{"formula": "Y2Ir2Sn", "sg": "C2/c, no. 15", "xc": "r²SCAN+rVV10", "shear modulus [GPa]": 42, "modulus of elasticity in tension [GPa]": 113}
{"formula": "Hg(OH)F", "sg": "P2_12_12_1, no. 19", "xc": "HSE06", "calculated smallest direct band-gap energy E_g,dir [eV]": 3.12}
{"formula": "chalcopyrite AgInS2", "sg": "I-42d", "xc": "r²SCAN+rVV10", "κ_lat along the a axis at 300 K from the phonon Boltzmann equation in r2SCAN [W/m-K]": 0.69, "b-axis κ_l at T = 300 K obtained by solving the BTE with the r²SCAN functional [W/m-K]": 0.69, "lattice thermal conductivity along [001] at 300 K obtained by solving the BTE with r2SCAN force constants [W/m-K]": 0.72, "r2SCAN BTE mean free path Λ_50 at 50% thermal conductivity accumulation at 300 K [nm]": 5.7, "r2SCAN-BTE orientationally averaged lattice thermal conductivity at 300 K in the isotopically pure limit [W/m-K]": 0.71, "fractional four-phonon contribution to the inverse lifetime of heat-carrying phonons at 300 K from Boltzmann transport theory at the r2SCAN level [%]": 42.0}
{"formula": "LaCuO3", "sg": "R-3c", "xc": "Boltzmann equation in r²SCAN+U", "remark": "without scattering by spins", "r2SCAN+U Boltzmann-transport phonon thermal conductivity anisotropy factor (highest/lowest direction) at T = 300 K": 1.33, "lowest directional κ_L at 300 K (r2SCAN+U, phonon BTE) [W/m-K]": 2.82, "isotropically averaged lattice contribution to the thermal conductivity at 300 K (DFT+U, r2SCAN functional) [W/m-K]": 3.13}
{"formula": "Ba2ZnTeO6", "sg": "R-3m, no. 166", "xc": "r²SCAN", "net spin moment [μ_B/atom]": 0.0}
{"formula": "Sc4GeS2", "sg": "Cmcm, no. 63", "xc": "PBEsol", "line resistivity at 8 nm linewidth and 300 K (square cross-section) [μΩ-cm]": 91.4}
{"formula": "Zr7O11N2", "sg": "P1, no. 1", "xc": "r²SCAN", "net spin moment [μ_B/atom]": 0.0}
{"formula": "InNb3O9", "sg": "P21", "case": "(102) surface", "xc": "PBEsol", "ionization potential [eV]": 7.0}
{"formula": "CdZn4Te4S", "sg": "I-4, no. 82", "xc": "HSE06", "calculated band-gap energy [eV]": 2.2}
{"formula": "Ca3AlSb3", "sg": "Pnma, no. 62", "xc": "AMSET (on r²SCAN's bands)", "electron mobility (μ_e) in the PD [cm² V⁻¹ s⁻¹]": 92.2, "μ_p in the photodiode [cm² V⁻¹ s⁻¹]": 96.1}
{"formula": "CoZr2Se4", "sg": "C2/m, no. 12", "xc": "r²SCAN", "net spin moment [μ_B/atom]": 0.0}
{"formula": "BaAg3Al5", "sg": "Cmcm", "case": "(100) surface", "xc": "PBEsol", "specific surface energy [J m-2]": 1.0}